Computed values

compound  space group  method  calculated band gap [eV]
Na<sub>2</sub>Al<sub>2</sub>O(BO<sub>3</sub>)<sub>2</sub>  P-31c  HSE06  6.10